Formula  System  Theory  Remark  Alloy formation energy referenced to the corresponding WS2 and WSe2 sheets [meV/atom]
W3Se4S2  2D sheet  Stillinger-Weber (force field)  doubtful: the cell and its end members may not have kept one structure  8.211